DFT results

## CsKCu4F12 (I-4m2, #119)
HSE06 hybrid DFT results
HSE06 mean altermagnetic band splitting: 0.331 eV